DFT results

[r2SCAN+rVV10] a shorted capacitor of tetragonal (P4mm) KNbO3 (001) between V(001) electrodes, 17 cation planes thick, ending in KO, bcc V strained to fit the film, started as one domain, polarity named as it started (remark: not checked against measurements): average out-of-plane polar off-centering of cations relative to anions in the bulk = 0.14 Å
[HISS + transition-state theory with r2SCAN prefactors] chlorine interstitial (Cl_i) in a-In-Ga-Zn-O with In:Ga:Zn = 4:1:1, mean over sites (remark: a learned potential made the glass; not checked against measurements; a lower hop is often missed; one hop doesn't show how mobile it is): log10 of the lowest-barrier hop rate per second, charge -1, Cl moving to another site, at 100 °C = -9.8, log10 of the lowest-barrier hop rate per second, charge -1, Cl moving to another site, at 250 °C = -3.1, log10 of the lowest-barrier hop rate per second, charge -1, Cl moving to another site, at 400 °C = 0.5
[hybrid DFT (HSE06)] V_Si near the interface of HfO2/SiO2 on Si(001), 7.2 Å into the Si from interface 1, the upper (001) face of Si against SiO2, at a site bonded to 4 Si (remark: one site in one model; the defect moves or rebonds away from this site; this method missed its lab check): A_iso(29Si) of the atom with the highest spin population, q = -1 = -297.8 MHz
[PBEsol (partly with r2SCAN force constants) + T-matrix] zinc blende AlAs, hydrogen at an interstitial site (H_i), charge +1 (remark: not checked against measurements; the defect's scattering is probably a little low; a charged defect's resonance can depend on the cell's size; rough, as an atom is too loosely held to be harmonic): lowest resonant phonon-scattering frequency, sharp or broad, from the scattering phase shifts = 0.62 THz
[r2SCAN+rVV10] α-cristobalite SiO2(101) with 2.4 OSiMe3 and 2.4 OH per nm², C atom (in a molecule with no bond to the surface; bonded to 2 H, O and C; one of 3 alike) of intact adsorbed (3-aminopropyl)triethoxysilane, coverage 0.61 per nm² (remark: one of several forms of this termination): bonded C–H distance = 1.10 Å, bonded C–O distance = 1.43 Å, internuclear distance of the carbon-carbon bond = 1.51 Å, perpendicular height above the outermost heavy atom of the adsorbate-free substrate = 3.1 Å
[DFT-PBEsol] clean Ru(0001) surface, band of the symmetric Ru-Si stretch of SiH bonded to three Ru (one mode per cell) at the reacting site before the step SiH2* → SiH* + H* (earlier: SiH4 dissociates at its bond to H, then the fragment gives H to the face), 1.0 nm² cell (remark: one H had left the Si atom beforehand, which the equation doesn't show): avg. bond length (stretching bonds) = 2.352 Å
[hybrid DFT (HSE06)] zinc-blende boron nitride, Zn at the B position, charge 0, spin 1/2, about C3v symmetry, nucleus: N with 4 B at 1.56 to 1.57 Å, 2.38 Å from the atom with the most spin, mean of 3 alike: Np↑ − Np↓ in the atom's PAW sphere = 0.043 electrons
[DFT (r2SCAN)] rhombohedral LaAlO3 (R-3c), Br migration by the interstitial mechanism, path: the lowest for long-range travel, charge +1 (remark: rough, as the host's stress is far from linear; a rival form or path lies close; an unconfirmed saddle; depends on the cell's size; it may have changed its form; not checked against measurements): diffusion barrier for the most favourable orientation under uniaxial [100] loading, strain +1% = 1.738 eV